Simulation summary

ordered In0.5Al0.5N (P3m1) | revPBE | formation enthalpy -0.55 eV/atom